{"compound": "Au₉NiAg₂", "space_group": "C2/m", "method": "MACE-MPA-0 (machine-learned potential)", "volume [Å³/atom]": 17.5}
{"compound": "GaTi₄C₃ MAX phase", "system": "+1% biaxial strain in the (0001) plane", "method": "r²SCAN", "density of states within about 0.4 eV of the Fermi level [states/eV per atom]": 0.242, "energy relative to the unstrained cell [meV/atom]": 3.297, "mean in-plane stress, positive in tension [GPa]": 4.447}
{"compound": "HfTiAsB", "space_group": "P63mc", "system": "on the lattice of HfTiAsP", "method": "GGA-PBEsol", "elastic constant C33 [GPa]": 198.1, "elastic constant C44 [GPa]": 95.93, "Poisson's ratio (Hill average)": 0.206, "longitudinal speed of sound in a polycrystal [km/s]": 4.941, "transverse speed of sound in a polycrystal [km/s]": 3.007, "elastic Debye temperature [K]": 384.5}
{"compound": "LaPt2Al2", "space_group": "P4/nmm", "method": "GGA-PBEsol", "formation energy [eV/atom]": -1.08}